Calculated properties

## orthorhombic YZr2Ga (110) in Cmcm, No. 63, slab thickness = 12.5 Å
r²SCAN results
mean distance to the nearest neighbour: 2.895 Å
distance between the film's outermost nuclei: 11.80 Å
shortest distance between two atoms: 2.720 Å

## Hf3Ti2C2N3 in R-3m, neutral Ti-on-Hf antisite (next to 6 N), 40-atom cell
r²SCAN results
density of states within about 0.4 eV of the Fermi level: 0.301 states/eV per atom